r2SCAN gives HfLu16O56Zr15 (Cm) a net magnetic moment of 0.0 μB/atom.

r2SCAN predicts that Ge4Ni4Th3 (Immm) has a net magnetic moment of 0.0 μB/atom.

r²SCAN+rVV10 predicts that IrSb3 (Im-3) has a net magnetic moment of 0.0 μB/atom.

r2SCAN predicts that BS3Zr3 (P21/m) has a net magnetic moment of 0.0 μB/atom.

r²SCAN+rVV10 gives GaNb5Sn2 (I4/mcm) a net magnetic moment of 0.0 μB/atom.

r2SCAN predicts that CoRu3Sc4 (I4/mmm) has a net magnetic moment of 0.0 μB/atom.

r2SCAN predicts that HfSn2O6 (Pnnm) has a net magnetic moment of 0.0 μB/atom.

PBEsol predicts that CSeTi3 (Cmcm) has a net magnetic moment of 0.0 μB/atom.

r2SCAN gives InS3Y (P21/m) a net magnetic moment of 0.0 μB/atom.

r²SCAN+rVV10 gives imiterite (Ag2HgS2) a net magnetic moment of 0.0 μB/atom.

r²SCAN+rVV10 predicts that monoclinic HfMo2O8 (C2/c) has a net magnetic moment of 0.0 μB/atom.

r²SCAN+rVV10 gives LiInTeSe (Cc) a net magnetic moment of 0.0 μB/atom.

HSEsol gives Cu8In7AlSe8S8 (C2) a net magnetic moment of 0.0 μB/atom.

r2SCAN gives CuGa5S8 (F-43m) a net magnetic moment of 0.0 μB/atom.

r²SCAN+rVV10 predicts that F12Pd4Rb3 (Im-3m) has a net magnetic moment of 0.0 μB/atom.

r²SCAN+U gives B16Ni7O32Zn (C2) a net magnetic moment of 0.0 μB/atom.

rev-vdW-DF2 gives CO2-I a net magnetic moment of 0.0 μB/atom.

r2SCAN predicts that Ca2CuZn2P3 (P63/mmc) has a net magnetic moment of 0.0 μB/atom.

r²SCAN+rVV10 predicts that CrTe8Ti3 (C2/m) has a net magnetic moment of 0.0 μB/atom.

r2SCAN gives AlKO8S2 (P-3m1) a net magnetic moment of 0.0 μB/atom.

LDA predicts that Ba4BiS2 (Cmcm) has a net magnetic moment of 0.1 μB/atom.

r2SCAN gives A15 PdV3 (Pm-3n) a net magnetic moment of 0.0 μB/atom.

r²SCAN+rVV10 gives FeIn31Se16Sn16 (P2) a net magnetic moment of 0.0 μB/atom.

r²SCAN+rVV10 predicts that Y3InTe2 (Immm) has a net magnetic moment of 0.0 μB/atom.